crystal & space group & functional & result \\
\hline
Tl$_2$HgThBr$_6$ & R3, rhombohedral & r²SCAN+rVV10 shifted to the HSE06 gap & long-wavelength limit of the optical refractive index n$_∞$ 1.96; high-frequency dielectric constant ε$_∞$ 3.86; index of refraction at 589 nm 2.04; optical anisotropy Δn in the long-wavelength limit 0.073; refractive-index anisotropy at 589 nm 0.091; constringence 17 \\
Ag(NH$_3$)Br & P2$_1$/m, monoclinic & r²SCAN+rVV10 shifted to the HSE06 gap & long-wavelength limit of the optical refractive index n$_∞$ 1.90; high-frequency dielectric constant ε$_∞$ 3.60; index of refraction at 589 nm 1.95; optical anisotropy Δn in the long-wavelength limit 0.032; refractive-index anisotropy at 589 nm 0.037; constringence 27 \\
NaSc(CN2)2 & Pbcn & r²SCAN shifted to the HSE06 gap & long-wavelength limit of the optical refractive index n$_∞$ 1.98; high-frequency dielectric constant ε$_∞$ 3.92; index of refraction at 589 nm 2.05; optical anisotropy Δn in the long-wavelength limit 0.667; refractive-index anisotropy at 589 nm 0.735; constringence 20 \\
Sr$_3$Po$_2$Se & P$\bar{3}$m1, trigonal & r²SCAN+rVV10 shifted to the HSE06 gap & long-wavelength limit of the optical refractive index n$_∞$ 2.44; high-frequency dielectric constant ε$_∞$ 5.96; index of refraction at 589 nm 2.69; optical anisotropy Δn in the long-wavelength limit 0.007; refractive-index anisotropy at 589 nm 0.008; threshold energy for direct absorption of 1 per micrometer 2.63 eV \\
InSnCl$_3$ & R$\bar{3}$, rhombohedral & r²SCAN+rVV10 shifted to the HSE06 gap & long-wavelength limit of the optical refractive index n$_∞$ 2.13; high-frequency dielectric constant ε$_∞$ 4.55; index of refraction at 589 nm 2.25; optical anisotropy Δn in the long-wavelength limit 0.086; refractive-index anisotropy at 589 nm 0.136; constringence 12 \\
CaBiO$_3$ & P2$_1$/c, monoclinic & r²SCAN shifted to the HSE06 gap & long-wavelength limit of the optical refractive index n$_∞$ 2.40; high-frequency dielectric constant ε$_∞$ 5.74; index of refraction at 589 nm 3.03; optical anisotropy Δn in the long-wavelength limit 0.104; refractive-index anisotropy at 589 nm 0.260; threshold energy for direct absorption of 1 per micrometer 2.26 eV \\
β-Ca$_3$N$_2$ & - & r²SCAN shifted to the HSE06 gap & long-wavelength limit of the optical refractive index n$_∞$ 2.39; high-frequency dielectric constant ε$_∞$ 5.71; index of refraction at 589 nm 2.71; optical anisotropy Δn in the long-wavelength limit 0.211; refractive-index anisotropy at 589 nm 0.480; threshold energy for direct absorption of 1 per micrometer 1.85 eV \\
CsEuVS$_4$ & P2$_1$/m, monoclinic & r²SCAN+rVV10 shifted to the HSE06 gap & long-wavelength limit of the optical refractive index n$_∞$ 2.52; high-frequency dielectric constant ε$_∞$ 6.37; index of refraction at 589 nm 2.21; optical anisotropy Δn in the long-wavelength limit 0.354; refractive-index anisotropy at 589 nm 0.337; threshold energy for direct absorption of 1 per micrometer 1.31 eV \\